reactant complex of the gas-phase ligand exchange Sc(acac)3 + AlH3 → ScH(acac)2 + AlH2(acac), singlet; acac: acetylacetonate by ωB97X-D3(BJ) -> Sc-O internuclear distance for the bond broken in going from reactants to products 2.11 angstrom, Mayer bond order of the Sc–O bond broken in the reaction 0.69, Al-H internuclear distance for the bond broken in going from reactants to products 1.59 angstrom, Mayer bond order of the Al–H bond broken in the reaction 0.93, Sc-H bond distance (bond that forms during the reaction) 3.23 angstrom, Sc-H Mayer bond order (bond formed by the reaction) 0.03